Calculations on SiCl3OC(CH3)(CHC(CH3)(O))* → acac* + SiCl3* on the Ru/Si-terminated (110) surface of CsCl-type RuSi (acac: acetylacetonate) with optB88-vdW//rev-vdW-DF2 (remark: the same calculation in rev-vdW-DF2 missed its lab check; a lower, chelated state may have been missed; DFT didn't follow the whole path) yield an activation energy (E_a) relative to the adsorbed reactant state of 0.79 eV.
Calculations on the reaction O-H* + HfCl4 → O-HfCl3* + HCl on hydroxylated m-ZrO2(-111) with 4.5 bridging OH/nm² (lateral cell area 1.33 nm², under 10 Pa of gas) with transition-state theory on optB88-vdW//r2SCAN+rVV10 (remark: r2SCAN+rVV10 missed its lab check on sticking probabilities; a higher saddle may lie on the way; an unconfirmed saddle; includes a rearrangement of the surface; the saddle covers only part of the step; the saddle may be that of another motion; with estimated vibrations) yield an Arrhenius activation energy of the surface reaction starting from the adsorbed state at 250 °C of 1.04 eV and a log k (base 10, k in s⁻¹) for the surface reaction from the adsorbed state at 250 °C of 3.2.
With r2SCAN with HSE06 band edges, we obtain for B on Ga's site in wurtzite GaN (space group P63mc) a sole stable charge state of 0.00 e.
With RPBE, we obtain for a 3-atom Cu cluster on bare NiSi(010), in the setting Pnma, whose b is the shortest axis (lowest form found, including any reaction with the surface) (remark: the same calculation in r2SCAN+rVV10 missed its lab check; it reacts with the surface, and a lower structure may well be missing; the thin slab distorts; the surface is metastable, as it has a lower form) an energy released per atom when isolated adatoms aggregate into the cluster (positive if exothermic) of 0.04 eV, a per-atom energy with the bulk metal as zero of -0.20 eV and a binding energy per atom relative to free atoms (positive = bound) of 3.24 eV.
Calculations on a freestanding (101)-oriented tetragonal HfO2 (P42/nmc) thin film with a thickness of 6 cation layers (indexed on a 3.6 × 3.6 × 5.2 Å cell, bare, doped with 1 La for Hf and 1 F for O per 45 Å² cell, dopants in the middle layers) with r2SCAN+rVV10 (remark: not checked against measurements; the doped film is only metastable) yield a smallest La-to-F distance r_min of 3.87 Å and an average change in the vectors between bonded atoms far from any dopant of 0.14 Å.
With ωB97M-V/SMD//B3LYP-D4, we obtain for the aqueous cleavage of the Si-O bond of Si(OH)3-OGe(OH)3 (a cluster model of SiGe's oxide) by water (3 further explicit waters, in pure water, associative path) (remark: this method missed its lab check) a ΔE_elec of the reactant complex vs. separated reactants of -60.9 kJ/mol, an electronic energy of the first transition state (Si-O bond formation) relative to the separated reactants of -11.2 kJ/mol, a ΔE_elec of the first intermediate (adduct) vs. separated reactants of -14.9 kJ/mol, an electronic energy ΔE of the second TS (transfer of 2 H) measured from the separated reactants of 13.6 kJ/mol, an electronic energy ΔE of intermediate 2 (adduct) referenced to the free reactants of 4.0 kJ/mol and a ΔE(TS3, H transfer) relative to isolated reactants of 10.0 kJ/mol.
Calculations on wurtzite GaN alloyed with Sc at 25% of the cation sites ((0001)-oriented film at -2% epitaxial strain, biaxial, one Ga36Sc12N48 special quasirandom structure, uniform switching through the hexagonal layered (h-BN-type) phase) with r2SCAN+rVV10 (remark: this method missed its lab check; real films switch at far lower fields) yield a forward intrinsic coercive field (maximum-slope estimate from the switching path) of 38.4 MV/cm and an intrinsic coercive field from the maximum slope of the switching path, backward of 39.3 MV/cm.
Calculations on an O atom (bonded to 4 Hf at 2.11 to 2.32 Å; 1.9 Å into the amorphous HfO2 from the SiO2/HfO2 interface nearest the channel's upper face) in a stack of HfO2/SiO2 on strained Si0.75Ge0.25(001) with the in-plane lattice constant of Si with HSE06 (remark: one small model of the interface; the alloy is an ordered stand-in) yield a q_IAO(O) in the ground state of -0.81 e.
Calculations on a free-standing wire, 0.47 nm across and running along [010], of orthorhombic RhSi (space group Pnma) (Rh2Si2 per period, 4 atoms in total) with RPBE on rescaled r2SCAN geometries (remark: not checked against measurements) yield a formation energy per atom relative to the parent bulk crystal at 0 K of 1.225 eV/atom and an effective surface energy γ_eff at 0 K (excess energy per nominal area) of 1.67 J/m2.
Calculations on Ga-vacancy defect near the interface of a pseudomorphically strained Al0.5Ga0.5N epilayer on GaN(0001) (6.0 Å from interface 2 into the Al0.5Ga0.5N facing the N-polar (000-1) face of GaN, bonded to 4 N) with r2SCAN (remark: one site in one model; the defect moves or rebonds away from this site; includes a wider rearrangement of the stack; not converged with the cell's size; the same calculation in HSE06 missed its lab check) yield a U_eff = E(q+1) + E(q−1) − 2E(q) at q = +3 of 0.88 eV.
Calculations on the band of the bend of OH bonded to two Hf (the higher in wavenumber of 2 such; 2 modes per cell) at the reacting site before the step OH* + EtSH → SEt* + H2O on hydroxylated monoclinic HfO2(-111), with 2.3 terminal OH and 2.3 bridging OH per nm² (1.3 nm² cell) with PBEsol (remark: not checked against measurements) yield an I_IR per cell (E ⊥ surface) of 0.7 km/mol.
With harmonic transition-state theory on rev-vdW-DF2, we obtain for the elementary step CpH* → (Cp)* + H* on the Al termination of Al3Ta(110) (remark: this method missed its lab check on barriers; a lower minimum than the products' lies just after the saddle) a log10 of the backward rate constant in site⁻¹ s⁻¹ at 300 °C and unit coverages of 7.0.
With r2SCAN+rVV10//rev-vdW-DF2, we obtain for CH2NH2* → CH2NH* + H* on Si-terminated TiSi(210) (b < c < a) (remark: the same calculation in rev-vdW-DF2 missed its lab check) an activation energy (E_a) relative to the adsorbed reactant state of 1.22 eV.
With RPBE, we obtain for O adatom on a bare TaC(100) slab (at an adsorbate coverage of 0.78 per square nanometre) (remark: a bond of the surface opens) a min. d(O–Ta), adsorbate O to surface Ta of 1.75 Å.
With PBE0-D3(BJ)//ωB97X-D3(BJ), we obtain for the CrO + F channel of gas-phase CrOF dissociation (remark: not checked against measurements) a bond dissociation energy (BDE) at 0 K of 5.42 eV.
With HSE06 ΔSCF on r2SCAN geometries, we obtain for a Ga atom (neighbours O at 1.81, 1.82 and 1.84 Å; H at 1.65 Å; nearest metal In at 3.10 Å; 1.65 Å from the defect) at an O vacancy holding one H (charge +1; as H on metal; the missing O was bonded to 1 In, 1 Ga and 1 Zn; nearest metals Ga at 1.8 Å, In at 2.0 Å, Zn at 2.8 Å, In at 3.4 Å and Zn at 3.7 Å) in amorphous In-Ga-Zn oxide (In:Ga:Zn = 5:1:6) (remark: not checked against measurements; a learned potential made the glass; without the cell's charged background, about 0.2 eV higher per unit of positive charge) a ΔBE(Ga 2p) relative to the Ga mean in the defect-free film of 0.51 eV.
With ωB97M-V//r2SCAN+rVV10, we obtain for CHF3 adsorbed on 4H-SiC(0001), with one H on each top Si atom (coverage 1.02 per nm², intact) (remark: not checked against measurements) an electronic adsorption energy ΔE_ads, exothermic negative of -0.16 eV.
Calculations on rutile TiO2 with 2 Sc for Ti and 1 O vacancy in 12 formula units (lowest arrangement found, stress-free, space group Pm, the ideal rutile cell's axes a ≤ b) with r2SCAN+rVV10 (remark: this method missed its lab check; the rutile cell can't hold a distortion that may lower it; the cell is polar, so this may be a frozen ferroelectric's response; undoped rutile TiO2 comes out much too soft) yield a frequency of the a-polarised soft phonon of 202 cm^-1, a frequency of the b-polarised soft phonon of 202 cm^-1, a soft-mode frequency ω_s in the c direction of 89 cm^-1, a proportion of the ionic dielectric response along a arising from the soft phonon of 0.19, a fraction of the b-axis ionic permittivity due to the soft mode of 0.19 and a soft-mode fraction of the ionic dielectric tensor component ε_ion,cc of 0.36.
With r2SCAN+rVV10, we obtain for the reaction GaCH3(g) + H* → GaH(CH3)* (insertion in a surface bond) at a surface In atom on H-passivated InN(0001) (three out of four top-layer atoms carry H, 1.30 nm² simulation cell) (remark: not checked against measurements) a reactant adsorption energy (negative if bound) of -2.60 eV and a ΔE_rxn from the separated reactants to the product of -2.08 eV.
With HISS, we obtain for interstitial O in amorphous In-Zn oxide (In:Zn = 1:5) (mean over sites, Fermi level at the conduction band minimum, against ½O2) (remark: a learned potential made the glass; not checked against measurements, and a related check on crystals missed) a formation energy in charge state 0 of 0.69 eV and a formation energy in charge state -2 of -1.55 eV.
Calculations on Si-doped m-ZrO2 (P21/c), 3.12 cat% Si (cell and ions relaxed to zero stress, single Zr31SiO64 SQS cell) with HSE06 (remark: not checked against measurements) yield a mean optical dielectric constant of 4.47.
Calculations on the polar Pca2₁ phase of HfO2 with 9.38 cat.% Ni and compensating vacancies on 4.69% of O sites (cell relaxed to zero stress, single Hf29Ni3O61 SQS, all units switched together via the tetragonal structure) with HSE06 on r2SCAN+rVV10 geometries (remark: not checked against measurements; probably an upper bound; an electronic state is unsure) yield a ΔE_sw (switching barrier) of 36.9 meV per formula unit.
With optB88-vdW//rev-vdW-DF2, we obtain for the reaction AlI* + H* → Al* + HI* on Al-terminated γ-TiAl(110) (remark: this method puts whole depositions too far uphill) an energy of reaction with all species adsorbed separately of 2.49 eV.
With r2SCAN, we obtain for an O atom (bonded to 2 In and 1 Ga at 1.83 to 2.13 Å) in In-Ga-O in the amorphous phase (In:Ga at. ratio 1:1) (quenched structure 3, no defects) (remark: such values missed their lab check; a learned potential made the glass) a nuclear quadrupole coupling constant C_Q of ¹⁷O of 5.40 MHz and an asymmetry parameter of the nuclear quadrupole interaction of 0.32.